Calculated properties

CuAlSeS (space group Cc); Boltzmann equation in r2SCAN; share of the lattice thermal conductivity that is tunnelling between modes at 300 K by the Boltzmann equation in r2SCAN: 1.71 %; ratio of the best direction's lattice thermal conductivity to the worst's at 300 K by the Boltzmann equation in r2SCAN: 1.19; lattice thermal conductivity in its worst direction at 300 K by the Boltzmann equation in r2SCAN: 5.45 W/(m K); mean width of the phonons, as a share of their frequency, at 300 K by the Boltzmann equation in r2SCAN: 2.34 %; mean lattice thermal conductivity in r2SCAN at 300 K: 5.97 W/(m K)
Mg3Ga2Se6 (space group R3); DFT-r2SCAN; formation energy: -1.1 eV per atom
hexagonal Co2In9Sr (space group P6/mmm, no. 191), (30-31) facet, spin-unpolarized; DFT-PBEsol; surface energy: 0.8 J/m²
MoPt4 (space group I4/m); DFT-r2SCAN; volume: 15 Å³ per atom
ZnHfN2 (space group P3m1); G0W0 from r2SCAN (with r2SCAN's spin-orbit coupling added); computed least direct gap by G0W0 with spin-orbit coupling: 3.67 eV; computed excess of the least direct gap over the band gap by G0W0 with spin-orbit coupling: 0.35 eV
Hf6C5O (space group C2/m); DFT-r2SCAN; volume: 12 Å³ per atom
tetragonal AuGdTe2 (space group P-42_1m, no. 113), (1 0 2) facet; DFT-r2SCAN; surface energy: 0.4 J/m²
monoclinic LiNb2O5 (space group Cc, no. 9); DFT-r2SCAN; density: 4.90 g/cm³; energy above competing phases: 77 meV/atom; cohesive energy: 6.30 eV/atom
tetragonal MgMnTe2 (space group P-4m2, no. 115), temperature: 300, mass of: Mn, mass: 127.6; Boltzmann equation in r2SCAN, with Mn's mass set to 127.6 (remark: without scattering by spins); lattice thermal conductivity along b at 300 K by the Boltzmann equation in r2SCAN, with one element's mass changed: 7.12 W/(m K); lattice thermal conductivity along c at 300 K by the Boltzmann equation in r2SCAN, with one element's mass changed: 6.84 W/(m K)
tetragonal AgCuGeTe4Zn (space group I-4, no. 82); DFT-r2SCAN; volume: 29 Å³ per atom
α-O5TiY2; DFT-HSE06; computed least direct gap: 5.39 eV; computed band gap with spin-orbit coupling: 5.25 eV; density: 4.76 g/cm³; energy above competing phases: -29 meV/atom
orthorhombic InMg2N4P (space group Pmn2_1, no. 31); DFT-HSE06; computed least direct gap: 3.24 eV; computed band gap with spin-orbit coupling: 3.22 eV
monoclinic PtSr2Zn3 (space group Cm, no. 8), (2 0 -1) facet; DFT-r2SCAN; surface energy: 0.7 J/m²
tetragonal BeO2Zn (space group I-42d, no. 122); vdW-DF3-opt2; magnetic moment: 0.0 μB per atom
orthorhombic bismuth oxide (space group Pccn, no. 56), (1 1 0) facet; DFT-r2SCAN; ionization energy: 5.3 eV
tetragonal B2Fe5Ge (space group I4/mcm, no. 140), (0 0 1) facet; r2SCAN+rVV10; surface energy: 2.1 J/m²
tetragonal GeO4V (space group I4_1md, no. 109); r2SCAN+U; formation energy: -2.2 eV per atom
tetragonal O4SnV (space group P-42_1m, no. 113), temperature: 300; r2SCAN+U (remark: without scattering by spins); lattice thermal conductivity in its best direction at 300 K by the Boltzmann equation in r2SCAN+U: 9.79 W/(m K); mean lattice thermal conductivity with one isotope of each element at 300 K by the Boltzmann equation in r2SCAN+U: 9.26 W/(m K); lattice thermal conductivity along a at 300 K by the Boltzmann equation in r2SCAN+U: 8.87 W/(m K); lattice thermal conductivity along b at 300 K by the Boltzmann equation in r2SCAN+U: 8.87 W/(m K); lattice thermal conductivity along c at 300 K by the Boltzmann equation in r2SCAN+U: 9.79 W/(m K)
monoclinic LiS2Si (space group P2/m, no. 10); r2SCAN+rVV10; formation energy: -1.0 eV per atom
cubic Mo5Nb3 (space group Im-3m, no. 229); DFT-r2SCAN; formation energy: -0.1 eV per atom
monoclinic ordered CuGaSe1.5S0.5 (space group C2, no. 5); r2SCAN+rVV10; shear modulus: 34 GPa; Young's modulus: 88 GPa
aluminum arsenide, (1 1 0) facet; DFT-r2SCAN; ionization energy: 5.6 eV; vs experiment: AlAs (F-43m): ionisation energy 6 eV
trigonal Fe2Ga3 (space group P-3m1, no. 164); DFT-r2SCAN (remark: the magnetic order is undecided); largest atomic moment: 2.44 μB; magnetisation: 0.00 T; size of the spin polarisation at Fermi level: 0.00 %; lead of parallel spins over the best other order: -2 meV per magnetic atom
Sc2BiO (space group P4/nmm); phonons alone in PBEsol, at 300 K, with spin-orbit coupling; phonon-limited resistivity at 300 K, with spin-orbit coupling: 44.97 μΩ cm; mean free path of electrons at 300 K, with spin-orbit coupling: 4.6 nm